Calculated properties

With r2SCAN meta-GGA, we obtain for H diffusing interstitially in monoclinic ZrO<sub>2</sub> (path: the lowest for long-range travel within one plane, charge -1) (remark: it may have changed its form; not checked against measurements) a migration energy at -2% biaxial strain in the (001) plane of 1.540 eV. With r2SCAN meta-GGA, we obtain for the C–vacancy pair moving on the O sublattice in HfO<sub>2</sub> (Pca2<sub>1</sub>, orthorhombic) (path: the lowest for long-range travel along one line, charge -2) (remark: a rival form or path lies close; it may have changed its form; not checked against measurements) a migration energy at -2% biaxial strain in the (001) plane of 3.373 eV and a migration energy at +2% biaxial strain in the (001) plane of 2.490 eV. With r2SCAN meta-GGA, we obtain for P diffusing interstitially in hafnon (HfSiO<sub>4</sub>) (path: the lowest for long-range travel along one line, charge -1) (remark: it may have changed its form; not checked against measurements) a migration energy at -2% biaxial strain in the (001) plane of 0.882 eV.